First-principles data

With PBEsol, we obtain for ZrMoN2 in P-6 a density of states within about 0.4 eV of the Fermi level of 0.195 states/eV per atom.

With revPBE, we obtain for BaSr2Co3O6 in C2 a density of states within about 0.4 eV of the Fermi level of 0.496 states/eV per atom, a spin polarisation near the Fermi level of -93.88 % and a largest spin moment on one atom of 2.280 μB.

With PBEsol, we obtain for trigonal CMo4N3Zr8 in P-3m1 (at 16 GPa) a density of states within about 0.4 eV of the Fermi level of 0.841 states/eV per atom.

Calculations on trigonal HfMo2N6Zr3 in P-3m1 (+1% biaxial strain in the (11-20) plane, other dimensions held) with PBE yield a density of states within about 0.4 eV of the Fermi level of 0.421 states/eV per atom.

With PBE, we obtain for TaMo3As4 in Cmc21 (+6.75% shear strain between [001] and [010]) a density of states within about 0.4 eV of the Fermi level of 0.619 states/eV per atom, an energy relative to the unstrained cell of 29.20 meV/atom and a shear stress of 8.091 GPa.

Calculations on monoclinic C4Ge4Pb3Si5 in Pm with PBEsol yield a density of states within about 0.4 eV of the Fermi level of 0.315 states/eV per atom.

Calculations on monoclinic CoIr2Ni5Si8 in Pm (+2% uniaxial strain along [010], other dimensions held) with PBE yield a density of states within about 0.4 eV of the Fermi level of 0.326 states/eV per atom, an energy relative to the unstrained cell of 3.188 meV/atom and a uniaxial stress, positive in tension of 4.002 GPa.

Calculations on Cu6SeS5 in Cm (-0.8% biaxial strain in the (010) plane) with r2SCAN yield a density of states within about 0.4 eV of the Fermi level of 0.340 states/eV per atom, an energy relative to the unstrained cell of 1.176 meV/atom and a mean in-plane stress, positive in tension of -1.118 GPa.

With r2SCAN, we obtain for Ta5W2C7 in R-3m (+2.25% biaxial strain in the (0001) plane) a density of states within about 0.4 eV of the Fermi level of 0.358 states/eV per atom and a mean in-plane stress, positive in tension of 13.25 GPa.

Calculations on monoclinic Nb3S8Ta in P2/m (+0.75% biaxial strain in the (001) plane) with PBEsol yield a density of states within about 0.4 eV of the Fermi level of 0.559 states/eV per atom, an energy relative to the unstrained cell of 1.132 meV/atom and a mean in-plane stress, positive in tension of 1.306 GPa.

Calculations on trigonal Mo3ReS5Se3 in P3m1 (-0.8% biaxial strain in the (0001) plane) with PBE+D3(BJ) yield a density of states within about 0.4 eV of the Fermi level of 0.250 states/eV per atom, a spin polarisation near the Fermi level of 18.37 %, a largest spin moment on one atom of 0.328 μB, an energy relative to the unstrained cell of 1.555 meV/atom and a mean in-plane stress, positive in tension of -1.681 GPa.

Calculations on orthorhombic ReSiTa in Ima2 (+1.5% biaxial strain in the (100) plane) with r2SCAN yield a density of states within about 0.4 eV of the Fermi level of 0.434 states/eV per atom, an energy relative to the unstrained cell of 7.609 meV/atom and a mean in-plane stress, positive in tension of 5.133 GPa.